| formula | system | method | remark | result |
|---|---|---|---|---|
| amorphous Si3N4 with 4.3×10¹⁴ cm⁻² NH2 and 4.3×10¹⁴ cm⁻² NH | reaction [CHO2]* + Mo(CO)6 → [CHO2]Mo(CO)5* + CO at a full inhibitor layer of HCOOH (bound by HCOOH + NH2* → CHO2* + NH3; 4.3 per nm²), supercell area 1.16 nm², p_gas = 10 Pa | transition-state theory on HSE06-D3(BJ)//r2SCAN+rVV10 | not checked against measurements; its edge-sharing tetrahedra may be unusually reactive; one patch of a glass that a learned potential made; the separated products may be too high; the slab has a lower form; with estimated vibrations | log10 of the rate constant of desorption of the gaseous product in s⁻¹ (250 °C) 12.9 |
| amorphous SiO2 surface bearing 4.1 OH groups per nm² | reaction O-H* + Hf(NMe2)4 → O-Hf(NMe2)3* + HNMe2 (Hf(NMe2)4 = tetrakis(dimethylamido)hafnium) at a full inhibitor layer of trimethoxy(propyl)silane (bound by Si(nPr)(OMe)3 + H* → SiC5H13O2* + CH4O; 2.8 per nm²), less one molecule per cell,, supercell area 1.45 nm², p_gas = 10 Pa | transition-state theory on r2SCAN+rVV10 | not checked against measurements; one patch of a glass that a learned potential made; the slab has a lower form; with estimated vibrations | log10 of the rate constant of desorption of the gaseous product in s⁻¹ (250 °C) 9.3; log10 of the reaction probability per collision (250 °C) -1.0 |
| NH2/OH/NH-terminated amorphous Si2N2O (1.7, 3.4 and 3.4 groups/nm², respectively) | reaction N-H* + Ge2H6 → N-GeH3* + GeH4, supercell area 1.18 nm², p_gas = 10 Pa | transition-state theory on HSE06-D3(BJ)//r2SCAN+rVV10 | not checked against measurements; its edge-sharing tetrahedra may be unusually reactive; one patch of a glass that a learned potential made; the slab has a lower form; with estimated vibrations | log10 of the rate constant of desorption of the gaseous product in s⁻¹ (250 °C) 12.5 |
| amorphous HfO2 with 6.7 OH per nm² | reaction Ru(dmbd)(CO)3 → Ru(dmbd)(CO)2* + CO (Ru(dmbd)(CO)3 = tricarbonyl(2,3-dimethylbutadiene)ruthenium), 1.19 nm² cell, gas at 10 Pa | transition-state theory on HSE06-D3(BJ)//r2SCAN+rVV10 | not checked against measurements; one patch of a glass that a learned potential made; other bonds change too | log10 of the rate constant of desorption of the gaseous product in s⁻¹ (250 °C) 13.0 |
| amorphous Al2O3 surface bearing 7.2 OH groups per nm² | reaction O-H* + MoO2Cl2 → O-MoO2Cl* + HCl at a full inhibitor layer of acetylacetone (enol) (bound by Hacac + OH* → C5H7O2* + H2O; 3.6 per nm²), supercell area 1.11 nm², p_gas = 10 Pa | transition-state theory on r2SCAN+rVV10 | not checked against measurements; one patch of a glass that a learned potential made; the slab has a lower form; with estimated vibrations | log10 of the rate constant of desorption of the gaseous product in s⁻¹ (400 °C) 12.5; log10 of the reaction probability per collision (400 °C) -10.2 |
| clean (111) facet of Cu | reaction CH3O3S* + H2 → MeSO3H + H* at a full inhibitor layer of methanesulfonic acid (bound by MeSO3H → CH3SO3* + ½ H2; 5.4 per nm²), supercell area 1.48 nm², p_gas = 10 Pa | transition-state theory on r2SCAN+rVV10 | this method missed its lab check on layers' densities and losses | log10 of the rate constant of desorption of the gaseous product in s⁻¹ (250 °C) 9.0; log10 of the reaction probability per collision (250 °C) -8.8 |
| germanium (100) surface, 2×1 dimer reconstruction, with one hydrogen atom on each dimer atom | reaction Ge-H* + Ge2H6 → Ge-GeH2(GeH3)* + H2, supercell area 1.28 nm², p_gas = 10 Pa | transition-state theory on HSE06-D3(BJ)//r2SCAN+rVV10 | not checked against measurements | log10 of the rate constant of desorption of the gaseous product in s⁻¹ (250 °C) 11.4 |